Computed values

non-crystalline In$_2$O$_3$, In atom (bonded to 6 O; to 5 O without the defect; 3.91 Å from the defect) at interstitial H (charge -1; as a hydroxyl; nearest metals In at 2.2 Å, In at 2.4 Å, In at 2.5 Å, In at 3.0 Å and In at 3.4 Å) by HSE06 on r2SCAN geometries (remark: such values missed their lab check, which had only other elements; a learned potential made the glass; it may ionize in a larger cell; metals trap two of the electrons, and in HSE06 such forms are almost never as stable as charge +1) => quadrupole coupling C_Q of ¹¹⁵In 321 MHz
amorphous indium gallium zinc oxide with an atomic ratio of In:Ga:Zn = 2:1:1, In atom (with a share of the trapped electrons; neighbours O at 2.18, 2.27, 2.27, 2.30 and 2.37 Å; nearest metal In at 3.07 Å; 2.76 Å from the defect) at interstitial H (charge -1; as a hydroxyl; nearest metals Ga at 2.5 Å, Ga at 2.6 Å, In at 2.8 Å, Ga at 3.1 Å and Ga at 3.1 Å) by LAK on r2SCAN geometries (remark: such values missed their lab check, which had only other elements; a learned potential made the glass; it may ionize in a larger cell; metals trap two of the electrons, and in HSE06 such forms are almost never as stable as charge +1; includes a lasting rearrangement of the glass) => quadrupole coupling C_Q of ¹¹⁵In -183 MHz, field-gradient asymmetry η 0.20
amorphous indium gallium zinc oxide with an atomic ratio of In:Ga:Zn = 3:1:2, In atom (bonded to 5 O at 2.01 to 2.22 Å), defect-free, quenched sample 2 by LAK on r2SCAN geometries (remark: such values missed their lab check, which had only other elements; a learned potential made the glass) => quadrupole coupling C_Q of ¹¹⁵In -259 MHz
low-density amorphous InGaZnO$_4$ (5.53 g/cm³), In atom (bonded to 5 O; 3.92 Å from the defect) at an O vacancy holding one H (charge +1; as H on metal; the missing O was bonded to 3 In and 1 Zn; nearest metals In at 1.8 Å, In at 2.5 Å, In at 2.8 Å, In at 2.9 Å and Zn at 3.0 Å) by r2SCAN meta-GGA (remark: such values missed their lab check, which had only other elements; a learned potential made the glass) => quadrupole coupling C_Q of ¹¹⁵In 181 MHz, field-gradient asymmetry η 0.47